Within DFT (r2SCAN), Ac1 La2 Na3 Te6 in No. 12 is found to have an orientationally averaged electronic relative permittivity ε_r,∞ of 6.124 and a mean long-wavelength refractive index of 2.475.

Within DFT (PBEsol), Cs1 Hg2 Rb1 S4 Tl2 in No. 3 (+0.5% biaxial strain in the (001) plane) is found to have an orientationally averaged electronic relative permittivity ε_r,∞ of 5.308 and a mean long-wavelength refractive index of 2.304.

Cl3 F3 Ga1 Tl1 in No. 1 was studied in DFT (r2SCAN), where its orientationally averaged electronic relative permittivity ε_r,∞ equals 3.583 and its mean long-wavelength refractive index equals 1.893.

Au2 Cs1 K3 P2 in No. 6 was studied in DFT (PBEsol) (remark: doubtful), where its orientationally averaged electronic relative permittivity ε_r,∞ equals 7.196 and its mean long-wavelength refractive index equals 2.683.